DFT results

| formula | symmetry | case | theory | calculated minimum direct band gap [eV] |
|---|---|---|---|---|
| K2CuNbSe4 | Fddd | (010) surface, 13.4 Å film | HISS | 2.533 |
| Cd₄HgS₄Se | No. 8 | (010) slab, 6.2 Å thin film | AM05 | 1.744 |
| B₅N₄P | No. 82 | - | r2SCAN+D4 | 4.140 |
| Ga₂Al₂PSb₃ | No. 8 | (010) slab, 4.2 Å thin film | DFT-PBEsol | 1.460 |
| PtSnSe | - | (100) slab, thickness ≈ 9 Å, Ge substituted for the outermost Sn | HISS | 0.645 |
| HfZrS2Se2 | P21/m | - | HISS | 1.742 |
| Bi₃Sb₃S₄Te₅ | No. 1 | 2D form, 1 monolayer | HSE06+D3 | 1.409 |
| In2GaAs3 | C2221 | (110) surface, 5.7 Å film | HSEsol | 1.127 |